First-principles data

An O atom (bonded to 2 In, 1 Ga and 1 Zn at 1.89 to 2.26 Å) in low-density a-InGaZnO₄ model with ρ = 5.53 g·cm⁻³ (undefected host, quenched structure no. 8) was studied in HSE06 on r2SCAN geometries (remark: such values missed their lab check; a learned potential made the glass; the sign means little, as η is near 1), where its C_Q(¹⁷O) equals 2.77 MHz.